DFT results

[r²SCAN] NbFeNiRh (No. 47): mean Bader basin volume (Nb) = 12.6 Å³, mean Bader basin volume (Fe) = 11.6 Å³, mean Bader basin volume (Ni) = 12.4 Å³, mean Bader basin volume (Rh) = 16.5 Å³
[r²SCAN] Mg6In2Al (C2/c): mean Bader basin volume (Mg) = 9.5 Å³, mean Bader basin volume (In) = 46.9 Å³, mean Bader basin volume (Al) = 47.9 Å³
[r2SCAN+rVV10] LaCuSnSe₃ (No. 11): mean Bader basin volume (La) = 21.9 Å³, mean Bader basin volume (Cu) = 13.6 Å³, mean Bader basin volume (Sn) = 23.5 Å³, mean Bader basin volume (Se) = 31.4 Å³
[r²SCAN] Mg₁₆Al₁₂Sn (No. 8): mean Bader basin volume (Mg) = 8.3 Å³, mean Bader basin volume (Al) = 33.7 Å³, mean Bader basin volume (Sn) = 39.3 Å³